DFT results

NeP2 (space group P-3m1) by G0W0 from r2SCAN -> G0W0 onset of fast impact ionisation for electrons 5.73 eV, one-shot GW band gap adopted for the impact-ionization rate calculation 3.20 eV, onset of fast hole impact ionization (II) in one-shot GW 5.5 eV, one-shot GW lifetime of electrons 15 eV above the bottom of the conduction band 0.64 fs